First-principles data

With r2SCAN+U+rVV10 and HSE06, we obtain for CdCl2-type CoCl2 a highest polar LO phonon frequency of 290 1/cm.

Calculations on triclinic FeV(PO4)2F2 in P-1, triclinic with r2SCAN+U and HSE06 yield a highest polar LO phonon frequency of 1241 1/cm.

Calculations on rhombohedral La2MgNiO6 in R-3, rhombohedral with r2SCAN+U yield a highest polar LO phonon frequency of 699 1/cm.

Calculations on monoclinic CaBi2O4 in C2/m, monoclinic with r²SCAN yield a highest polar LO phonon frequency of 576 1/cm.

Calculations on triclinic C14H8Ag2N8 in P-1, triclinic with r2SCAN and r2SCAN+rVV10 yield a highest polar LO phonon frequency of 3216 1/cm.

Calculations on orthorhombic RuAsP in Pmn2_1, orthorhombic with r²SCAN yield a highest polar LO phonon frequency of 464 1/cm.

Calculations on Mg14ZnVO16 in Pmmm with r2SCAN+U and HSE06 yield a highest polar LO phonon frequency of 712 1/cm.

Calculations on tetragonal LaCuOSe in P4/nmm, tetragonal with r²SCAN yield a highest polar LO phonon frequency of 541 1/cm.

With r²SCAN, we obtain for BaNd2ZnS5 in I4/mcm a highest polar LO phonon frequency of 399 1/cm.

With r2SCAN+U and HSE06, we obtain for monoclinic Sr3ZrV2O9 in C2, monoclinic a highest polar LO phonon frequency of 843 1/cm.

With r2SCAN and r2SCAN+rVV10, we obtain for PdBr2 in C2/c a highest polar LO phonon frequency of 264 1/cm.

With r²SCAN, we obtain for rhombohedral Ba3LaInO6 in R-3c, rhombohedral a highest polar LO phonon frequency of 500 1/cm.

With r²SCAN, we obtain for scheelite-type SrZnF4 a highest polar LO phonon frequency of 505 1/cm.

Calculations on Y3NiAlS7 in P63 with r2SCAN and HSE06 yield a highest polar LO phonon frequency of 503 1/cm.

Calculations on orthorhombic BiSeCl in Pnma, orthorhombic with r2SCAN and r2SCAN+rVV10 yield a highest polar LO phonon frequency of 219 1/cm.

With r²SCAN, we obtain for orthorhombic Sr2InGaO5 in Cmc2_1, orthorhombic a highest polar LO phonon frequency of 668 1/cm.

Calculations on orthorhombic Cu3NbSe2S2 in Cmm2, orthorhombic with r²SCAN yield a highest polar LO phonon frequency of 432 1/cm.

With r²SCAN, we obtain for 3R beta-CuSCN a highest polar LO phonon frequency of 2207 1/cm.

With r²SCAN, we obtain for tetragonal Sr5Au2O8 in I4/mmm, tetragonal a highest polar LO phonon frequency of 619 1/cm.

Calculations on orthorhombic CaCl2·2H2O in Pbcn, orthorhombic with r2SCAN and r2SCAN+rVV10 yield a highest polar LO phonon frequency of 3660 1/cm.

Calculations on monoclinic Mg2CdTe3 in Cc, monoclinic with r2SCAN and r2SCAN+rVV10 yield a highest polar LO phonon frequency of 281 1/cm.

Calculations on artroeite (PbAl(OH)2F3) with r2SCAN and r2SCAN+rVV10 yield a highest polar LO phonon frequency of 3565 1/cm.

Calculations on triclinic ScPSe2S2 in P-1, triclinic with r2SCAN and r2SCAN+rVV10 yield a highest polar LO phonon frequency of 551 1/cm.

Calculations on rhombohedral Sr3PbNiO6 in R-3c, rhombohedral with r2SCAN+U and HSE06 yield a highest polar LO phonon frequency of 535 1/cm.

With r²SCAN, we obtain for SrPtTeO6 in P312 a highest polar LO phonon frequency of 684 1/cm.

With r²SCAN, we obtain for rhombohedral B4C a highest polar LO phonon frequency of 1783 1/cm.

With r2SCAN and HSE06, we obtain for NaCuZr2F11 in P-1 a highest polar LO phonon frequency of 684 1/cm.

Calculations on trigonal BaAlSiH in P3m1, trigonal with r²SCAN yield a highest polar LO phonon frequency of 1364 1/cm.

With PBEsol+U, we obtain for Cu5MnF12 in C2/m a highest polar LO phonon frequency of 569 1/cm.

Calculations on rhombohedral CuScTe2 in R3m, rhombohedral with r2SCAN and r2SCAN+rVV10 yield a highest polar LO phonon frequency of 277 1/cm.

With r2SCAN+U+rVV10 and HSE06, we obtain for monoclinic CoNSe in C2/m, monoclinic a highest polar LO phonon frequency of 264 1/cm.

Calculations on monoclinic Ni(VO)2(PO4)2 in P2_1/c, monoclinic with r2SCAN+U and HSE06 yield a highest polar LO phonon frequency of 1212 1/cm.